Cd2SSe in No. 8 was studied in DFT-LDA, where its hole mass (harmonic mean over directions) equals 0.256 m_e.

Within GGA-PBE, LaScSi2O7 in No. 5 (remark: doubtful) is found to have a hole mass (harmonic mean over directions) of 2.071 m_e.

KScHf2O6 in No. 38 was studied in GGA-PBE, where its hole mass (harmonic mean over directions) equals 1.824 m_e.

Within r²SCAN+D3(BJ), HfZrCl8 in No. 3 (remark: doubtful) is found to have a hole mass (harmonic mean over directions) of 1.947 m_e.

WMoO6 in P21/m (+1% biaxial strain in the (001) plane) was studied in rVV10, where its hole mass (harmonic mean over directions) equals 1.791 m_e, its energy relative to the unstrained cell equals 2.107 meV/atom and its mean in-plane stress, positive in tension equals 2.566 GPa.

cubic LaAlO3 in Pm-3m was studied in GGA-PBEsol (remark: doubtful), where its hole mass (harmonic mean over directions) equals 0.892 m_e.

Hf3SiO8 in No. 71 was studied in DFT-LDA, where its hole mass (harmonic mean over directions) equals 1.710 m_e.

AlB3N4 in No. 44 (under 6 GPa pressure) was studied in PBE+D4 (remark: doubtful), where its hole mass (harmonic mean over directions) equals 1.140 m_e.